First-principles data

Calculations on Hf$_{2}$NbTiN$_{4}$ (Pmm2) with r2SCAN yield a volume per atom of 10.9 A^3/atom. With r2SCAN, we obtain for CsKCd2SPo2 (Cm) a volume per atom of 37.6 A^3/atom.